Calculated properties

Sc₈GeAs₃Se₄ (space group R3̄m, No. 166) by r2SCAN meta-GGA (remark: metallic, and in good metals electrons carry most of the heat) -> bulk-to-shear modulus ratio 1.48, longitudinal acoustic velocity 5.79 km s⁻¹, shear wave velocity 3.45 km s⁻¹, average sound velocity 3.82 km s⁻¹, Debye temperature 415 K, minimum lattice thermal conductivity 0.94 W/m·K
GaSc₂P (space group Cmcm, No. 63) by r2SCAN meta-GGA (remark: metallic, and in good metals electrons carry most of the heat) -> bulk-to-shear modulus ratio 1.71, longitudinal acoustic velocity 6.22 km s⁻¹, shear wave velocity 3.57 km s⁻¹, average sound velocity 3.96 km s⁻¹, Debye temperature 438 K, minimum lattice thermal conductivity 1.0 W/m·K
Al₂CaSr₂P₄ (space group C2/m, No. 12) by r2SCAN meta-GGA -> bulk-to-shear modulus ratio 1.66, longitudinal acoustic velocity 5.53 km s⁻¹, shear wave velocity 3.20 km s⁻¹, average sound velocity 3.55 km s⁻¹, Debye temperature 369 K, minimum lattice thermal conductivity 0.81 W/m·K
MgAl2Te4 (space group P-42m) by r²SCAN+rVV10 -> bulk-to-shear modulus ratio 2.03, longitudinal acoustic velocity 3.66 km s⁻¹, shear wave velocity 1.99 km s⁻¹, average sound velocity 2.22 km s⁻¹, Debye temperature 208 K, minimum lattice thermal conductivity 0.42 W/m·K
AlScO₃ (space group R3̄, No. 148) by r2SCAN meta-GGA -> bulk-to-shear modulus ratio 2.04, longitudinal acoustic velocity 9.50 km s⁻¹, shear wave velocity 5.18 km s⁻¹, average sound velocity 5.77 km s⁻¹, Debye temperature 797 K, minimum lattice thermal conductivity 2.4 W/m·K [measured: AlScO3 (Pnma): transverse speed of sound = 4.86 km/s (polycrystal, bulk density 4.15 g/cm3); AlScO3 (perovskite, Pnma): longitudinal speed of sound = 10.08 km/s (isotropic aggregate value)]
CoLaSi₂ (space group R3̄m, No. 166) by r2SCAN meta-GGA (remark: metallic, and in good metals electrons carry most of the heat) -> bulk-to-shear modulus ratio 1.94, longitudinal acoustic velocity 5.92 km s⁻¹, shear wave velocity 3.27 km s⁻¹, average sound velocity 3.65 km s⁻¹, Debye temperature 415 K, minimum lattice thermal conductivity 1.0 W/m·K
Al₁₂PdY₄ (space group Im3̄m, No. 229) by r2SCAN meta-GGA (remark: metallic, and in good metals electrons carry most of the heat) -> bulk-to-shear modulus ratio 1.31, longitudinal acoustic velocity 6.59 km s⁻¹, shear wave velocity 4.06 km s⁻¹, average sound velocity 4.48 km s⁻¹, Debye temperature 501 K, minimum lattice thermal conductivity 1.2 W/m·K
Pd₄HfSc₃ (space group R3̄m, No. 166) by r2SCAN meta-GGA (remark: metallic, and in good metals electrons carry most of the heat) -> bulk-to-shear modulus ratio 3.13, longitudinal acoustic velocity 4.58 km s⁻¹, shear wave velocity 2.17 km s⁻¹, average sound velocity 2.44 km s⁻¹, Debye temperature 277 K, minimum lattice thermal conductivity 0.72 W/m·K